Computed values

## orthorhombic ruthenium tungsten oxide (RuWO5) (Amm2, orthorhombic)
PET-OMat-S (machine-learned potential) results
atomic volume: 13.4 A^3/atom

## cadmium zinc chloride (CdZnCl4), two-dimensional (2D) nanosheet, under an in-plane biaxial strain of +3%
PW91 results
calculated min. direct gap: 3.844 eV